Computed values

According to optB88-vdW, Hf4W (I4/m) has a formation energy from the elements of 0.06 eV per atom.
According to PBEsol, ordered In1.5Al2.5P3Bi (No. 160) has a formation energy from the elements of -0.20 eV per atom.